DFT results

| formula | space group | system | functional | remark | formation energy [eV] |
|---|---|---|---|---|---|
| Cr | Im-3m | neutral chromium interstitial (Cr_i), 32-atom cell, chemical potentials of the pure elements | DFT-PBEsol | - | 6.51 |
| AlCoTi | Cmcm | neutral vacancy on the titanium sublattice (VTi), 36-atom cell, chemical potentials of the pure elements | DFT (LDA) | doubtful: it includes the strain energy of another functional's geometry | 3.06 |